Simulation summary

Formula, Space group, System, Theory, Remark, Log10 of the solubility in Cl atoms per host atom (100 °C), Log10 of the solubility in Cl atoms per host atom (400 °C), Log10 of the solubility in Cl atoms per host atom (800 °C)
W, Pm-3n, "Cl_i defect, p(Cl2) = 1 bar, compound formation neglected", RPBE on rescaled r2SCAN geometries, not checked against measurements, -92.6, -53.7, -35.6